[SevenNet-l3i5 (machine-learned potential)] tetragonal K₃Ta₂NbO₉ (space group P4/mmm), +4.5% shear strain between [100] and [001]: lowest optical-branch frequency at the BZ center (negative for an imaginary mode) = -171.9 1/cm